Computed values

compound & case & functional & remark & result \\
\hline
aqueous oxidation of the Si-H bond of Si(SiH3)2F-H (a cluster model of silicon) by H2O2 with HF & 3 further explicit waters, etchant at 1 mol/L, its parts already together, one-step oxidation & ωB97M-V/SMD//B3LYP-D4 & this method missed its lab check & maximum Gibbs energy rise from the reactants or any minimum to a later transition state at 25 °C 103.2 kJ/mol; decadic logarithm of the Eyring–Polanyi rate per bond in s⁻¹ at 25 °C with the pre-formed etchant complex at 1 mol dm⁻³ -5.3 \\
the aqueous cleavage of the Si-O bond of Si(OH)2F-OSiH3 (a cluster model of SiO2) by acid hydrolysis with H3O⁺ & 4 further explicit waters, etchant at 1 mol/L, associative path & r²SCAN-D4/SMD//B3LYP-D4 & this method missed its lab check; probably too high, as the hydronium must stay beside the bond & maximum Gibbs energy rise from the reactants or any minimum to a later transition state at 25 °C 63.4 kJ/mol; log₁₀(k_TST/s⁻¹) per bond (25 °C, [etchant] = 1 M) 1.7 \\
aqueous cleavage of the Sn-O bond of Sn(CH3)(OH)2-OSn(OH)2CH3 (a cluster model of a tin-oxo resist) by H2PO4⁻ & 3 further explicit waters, etchant at 1 mol/L, a path on which the metal first binds the new group & r²SCAN-D4/SMD//B3LYP-D4 & this method missed its lab check; the metal has fewer neighbors than in many solids, so may react far more easily than its film; the metal may hold too few waters; ωB97M-V's barriers on metals are below measured ones; forms with a further bridge, which can be much lower, were left out & maximum Gibbs energy rise from the reactants or any minimum to a later transition state at 25 °C 43.0 kJ/mol; log₁₀(k_TST/s⁻¹) per bond (25 °C, [etchant] = 1 M) 5.3 \\
aqueous cleavage of the B-O bond of B(OH)2-OPO(OH)2 (a cluster model of borophosphosilicate glass) by HF with H3O⁺ & 3 further explicit waters, etchant at 1 mol/L, its parts already together, an alternative to the lowest path found, associative path & ωB97M-V/SMD//B3LYP-D4 & this method missed its lab check & maximum Gibbs energy rise from the reactants or any minimum to a later transition state at 25 °C 32.6 kJ/mol \\
aqueous cleavage of the Si-N bond of Si(OH)2-NH in the ring Si(OH)2NH(SiH2NH)3 (a cluster model of silicon nitride) by water & 3 further explicit waters, in pure water, associative path & PBE0-D3(BJ)/SMD//B3LYP-D4 & this method missed its lab check; a lower path may exist; ωB97M-V's Si-N barriers are far below those from measured etch rates & maximum Gibbs energy rise from the reactants or any minimum to a later transition state at 25 °C 79.0 kJ/mol; decadic logarithm of the Eyring–Polanyi rate per bond in s⁻¹ at 25 °C in neat water -1.1 \\
aqueous cleavage of the Hf-O bond of Hf(OH)3-OZr(OH)3 (a cluster model of doped or mixed HfO2) by H2O2 (keeping its O-O bond) & 3 further explicit waters, etchant at 1 mol/L, an alternative to the lowest path found, a path on which the metal first binds the new group & LC-ωPBE-D3(BJ)/SMD//B3LYP-D4 & this method missed its lab check; the metal has fewer neighbors than in many solids, so may react far more easily than its film; the metal may hold too few waters; ωB97M-V's barriers on metals are below measured ones; forms with a further bridge, which can be much lower, were left out & maximum Gibbs energy rise from the reactants or any minimum to a later transition state at 25 °C 71.4 kJ/mol \\
acid hydrolysis of the Si–C bond in Si(OH)3-CH2SiH3 (a cluster model of SiC or SiCO) by H3O⁺ in aqueous solution & 3 further explicit waters, etchant at 1 mol/L, dissociative path & ωB97M-V/C-PCM//B3LYP-D4 & this method missed its lab check; probably too high, as the hydronium must stay beside the bond & maximum Gibbs energy rise from the reactants or any minimum to a later transition state at 25 °C 160.1 kJ/mol; log₁₀(k_TST/s⁻¹) per bond (25 °C, [etchant] = 1 M) -15.3 \\
Ge-Ge bond-breaking attack of HF2⁻(aq) on the GeH2F-GeH3 cluster model of germanium & 3 further explicit waters, etchant at 1 mol/L, an alternative to the lowest path found, direct path with no adduct & r²SCAN-D4/SMD//B3LYP-D4 & this method missed its lab check; ωB97M-V's barriers for Ge and SiGe are far above those from measured etch rates & maximum Gibbs energy rise from the reactants or any minimum to a later transition state at 25 °C 128.2 kJ/mol \\
aqueous-phase Ge–F bond cleavage in [GeF4-F]⁻ by H2O with assistance from HF & 3 further explicit waters, etchant at 1 mol/L, an alternative to the lowest path found, associative path & LC-ωPBE-D3(BJ)/SMD//B3LYP-D4 & this method missed its lab check & maximum Gibbs energy rise from the reactants or any minimum to a later transition state at 25 °C 73.4 kJ/mol \\
oxidation of the Si-Si bond in the silicon cluster model Si(OH)3-SiH3 by H2O2 in aqueous solution & no further explicit waters, etchant at 1 mol/L, multistep oxidation & ωB97M-V/C-PCM//B3LYP-D4 & this method missed its lab check & maximum Gibbs energy rise from the reactants or any minimum to a later transition state at 25 °C 125.4 kJ/mol; log₁₀(k_TST/s⁻¹) per bond (25 °C, [etchant] = 1 M) -9.2 \\
the aqueous cleavage of the Si-N bond of SiF3-NHSiH3 (a cluster model of silicon nitride) by water (helped by H2SO4) & 3 further explicit waters, etchant at 1 mol/L, its parts already together, associative path & PBE0-D3(BJ)/SMD//B3LYP-D4 & this method missed its lab check; rough, as its top isn't a saddle; ωB97M-V's Si-N barriers are far below those from measured etch rates & maximum Gibbs energy rise from the reactants or any minimum to a later transition state at 25 °C 48.1 kJ/mol; decadic logarithm of the Eyring–Polanyi rate per bond in s⁻¹ at 25 °C with the pre-formed etchant complex at 1 mol dm⁻³ 4.4 \\
Ge–H bond scission by OH⁻(aq) in the SiGe model cluster GeH(SiH3)F–H & 3 further explicit waters, etchant at 1 mol/L, associative path & LC-ωPBE-D3(BJ)/SMD//B3LYP-D4 & this method missed its lab check; ωB97M-V's barriers for Ge and SiGe are far above those from measured etch rates & maximum Gibbs energy rise from the reactants or any minimum to a later transition state at 25 °C 101.7 kJ/mol; log₁₀(k_TST/s⁻¹) per bond (25 °C, [etchant] = 1 M) -5.0 \\